Crystal	Symmetry	Case	Theory	Remark	Result
orthorhombic NaMgAl(CN2)F4	Pnma, #62	gap: HSE06, wavelength: 546, thickness: 500	an independent-particle absorption spectrum (r²SCAN, shifted to HSE06's gap)	-	computed offset of the absorption edge above Eg 0.91 eV; n(546 nm) 1.58; refractive-index anisotropy at 546 nm 0.370
tetragonal CaRhH2	P4/mmm, #123	-	PBEsol with the coupling to phonons	-	Sommerfeld constant γ 2.66 mJ/(mol K²)
orthorhombic Sr2WO5	Pna21, #33	-	DFT (r2SCAN)	-	lowest eigenvalue of the piezoelectric strain tensor d_3jk (field along polar axis 3) -31.1 pC/N; k²_max (thickness-shear mode) 11.2 %; highest e31,f of a substrate-clamped film 2.96 C m⁻²; max. harvester FoM e31,f²/ε 15.4 GPa
orthorhombic Cs2Pt3Te4	Fddd, #70	temperature: 300	Boltzmann equation in PET-MAD, on a structure that the potential relaxed and DFT didn't	-	average κL at 300 K (MLIP, BTE) 0.49 W/(m·K); highest principal lattice thermal conductivity at 300 K from the Peierls–Boltzmann equation with a machine-learned force field 0.66 W/(m·K); MLIP-BTE phonon thermal conductivity at 300 K, minimised over all directions 0.17 W/(m·K); highest-to-lowest directional ratio of lattice thermal conductivity κl at 300 K obtained by solving the BTE with a machine learning potential (MLP) 3.96; MLIP-BTE average κ_lat at 300 K with no isotope scattering 0.50 W/(m·K); MLIP-BTE average phonon linewidth normalized by frequency at 300 K 3.4 %
MgPt7	Fm-3m	-	DFT (r2SCAN)	-	resistivity ρ at 300 K 11 uOhm cm
monoclinic Cu4Mg3Ta2O10	C2/m, #12	-	DFT (r2SCAN)	-	cell volume per atom 12 Å3/atom
cubic TaOs2Zn	Fm-3m, #225	-	DFT (r2SCAN)	-	cell volume per atom 15 Å3/atom
Mo2CuB3	P-6m2	-	DFT (r2SCAN)	-	mass per unit volume 8.09 g/cm^3; ΔE vs. competing phases 310 meV per atom; energy of cohesion 5.71 eV/atom; total density of states (TDOS) at EF 0.36 per eV per atom
rhombohedral Ge2TeBr2	R-3m, #166	temperature: 600, doping: 20	DFT (r2SCAN)	-	computed bandgap including spin-orbit coupling (negative if the bands overlap) 1.46 eV
NaTiO(AsO4)	Cc	-	DFT (r2SCAN)	-	low-frequency dielectric constant 17
tetragonal Ti2Ag2Al	I4/mmm, #139	-	DFT (r2SCAN)	-	cell volume per atom 17 Å3/atom
trigonal KScW2O8	P-3m1, #164	-	DFT (r2SCAN)	-	ΔEf -2.7 eV/atom
HfIrSn4	P4/nbm	-	DFT (r2SCAN)	-	mass per unit volume 10.64 g/cm^3; ΔE vs. competing phases 222 meV per atom; energy of cohesion 4.60 eV/atom; total density of states (TDOS) at EF 0.57 per eV per atom
tetragonal NaAl5Ge	P4/nmm, #129	-	DFT (PBEsol)	-	spin polarization P of the electric current (P < 0 for minority spin) 0.0 %; range of the plasma energy ħω_p over all directions (highest minus lowest) 6.67 eV
trigonal BaAg2S2	P-3m1, #164	-	DFT (r2SCAN)	-	DOS effective mass of electrons mde 0.22 m_e; minimum directional electron effective mass 0.22 m_e; maximum directional electron effective mass 0.25 m_e; vertical energy gap from the conduction band edge to the next band up 1.73 eV; m*_DOS,h 1.49 m_e; hole effective mass in the lightest direction 0.66 m_e
trigonal AgPbSeBr	P3m1, #156	-	HSE06 with spin-orbit coupling	-	single-axis share of the spin texture at the conduction band minimum in HSE06 50 %; HSE06 spin splitting at the conduction band minimum 179 meV; energy gap Eg from the HSE06 hybrid functional with spin–orbit interaction 1.23 eV; HSE06 spin splitting at the valence band maximum 128 meV; CBM Rashba splitting coefficient calculated with HSE06 1.89 eV Å; overall proportion of CBM spin polarization along one axis from HSE06 50 %
trigonal CaZrNbN3	P3m1, #156	-	DFT (r2SCAN)	-	ΔEf -1.6 eV/atom
CuPt-type PtAg	-	-	anisotropic Eliashberg theory in PBEsol	-	superconducting transition temperature from anisotropic Eliashberg theory 0.0 K
cubic Mg2PdZn	Fm-3m, #225	-	DFT (PBEsol)	-	mass per unit volume 5.66 g/cm^3; total density of states (TDOS) at EF 0.30 per eV per atom
trigonal LiMg4AlP4	P3m1, #156	-	DFT (r2SCAN)	-	mass per unit volume 2.29 g/cm^3; energy of cohesion 3.30 eV/atom
orthorhombic LiCaLaSe3	Imm2, #44	temperature: 300	self-consistent phonons (a learned potential corrected by PBEsol, on DFT's structure as the potential relaxed it when warm)	-	minimum static SCPH frequency in the superlattice at 300 K with a PBEsol-corrected potential 24 cm-1; lowest static phonon frequency among modes that double the unit cell at 300 K from SCPH using a potential corrected to PBEsol 38 cm-1; lowest static ω_opt(Γ) (SCPH, 300 K, PBEsol-corrected potential) 72 cm-1; static frequency of the lowest zone-centre optic mode, provided it is polar, at 300 K from SCPH using a potential corrected to PBEsol 72 cm-1; anharmonicity score σ^A at T = 300 K from SCPH using an ML potential corrected to PBEsol 0.28; volume per atom at 300 K (SCPH, PBEsol-corrected ML potential) 25.88 Å3/atom
monoclinic Li2Ge3ON4	P21, #4	-	r²SCAN+rVV10 with independent particles and HSE06's gap, where absorption reaches 1 per μm	by direct transitions alone, 0.07 eV above the indirect gap	optical absorption edge taken at α = 1 μm⁻¹ 4.51 eV
B1 BaO	-	-	DFT (PBEsol)	-	cell volume per atom 21 Å3/atom
triclinic Hg8Sb3O4F15	P-1, #2	-	DFT (r2SCAN)	-	mass per unit volume 7.04 g/cm^3; ΔE vs. competing phases 37 meV per atom; energy of cohesion 2.88 eV/atom
monoclinic Na7P5O16	C2/c, #15	-	r²SCAN+rVV10	-	magnetic moment per atom 0.0 μB per atom
rhombohedral Ni4Ga3Si	R3, #146	-	r²SCAN, from the optical spectrum	-	Drude plasma energy ħω_p 4.20 eV
Ge2ON2	Cmc21	gap: HSE06, wavelength: 589, thickness: 500	an independent-particle absorption spectrum (r²SCAN+rVV10, shifted to HSE06's gap)	-	νd 39.8
orthorhombic AlIrO4	Cmmm, #65	-	time-dependent r²SCAN	-	energy of the dominant peak in the electron energy-loss spectrum from time-dependent DFT 29.5 eV
orthorhombic RbBiMo2O8	Pccm, #49	-	DFT (r2SCAN)	-	cell volume per atom 16 Å3/atom
rhombohedral Ho(IO3)3	R-3, #148	-	DD-r²SCANH	4f levels left out	excess of the smallest direct bandgap over the fundamental bandgap at the DD-r2SCANH level 0.00 eV
Na2Ca2Br3Cl3	R3	-	DFT (r2SCAN)	-	ΔEf -2.3 eV/atom
wurtzite LiI	-	-	r²SCAN+rVV10	-	magnetic moment per atom 0.0 μB per atom